| Crystal | Space group | Case | Theory | Ionization potential (IP) [eV] |
|---|---|---|---|---|
| TlNaO2 | I4_1/amd | (101)-oriented surface, d_slab = 4.3 Å | HSE06 | 5.46 |
| In2B2PAs3 | Cm | (010)-oriented surface, d_slab = 7.5 Å | PBEsol | 4.36 |
| Zn3Mg2S4Se | I-4m2 | (100)-oriented surface, d_slab = 7.8 Å | PBEsol | 5.98 |
| WZn2MgN4 | I-42m | (100)-oriented surface, d_slab = 11.7 Å | HSE06 | 6.43 |